DFT results

Compound	Case	Functional	Result
gaseous CF3CH2OCF2CHF2⁺	doublet, cation of: 1,1,2,2-tetrafluoroethyl 2,2,2-trifluoroethyl ether	ωB97X-D3(BJ)	Hirshfeld spin population on the O atom 0.13; Hirshfeld spin on the CH unit 0.34
gaseous WOF4(NHMe2)⁻	doublet, anion of: (dimethylamine)tetrafluorooxotungsten	ωB97X-D3(BJ)	Hirshfeld spin population on the O atom -0.03; Hirshfeld spin population ρ_spin of each F 0.05; Hirshfeld spin population on the dimethylamine ligand 0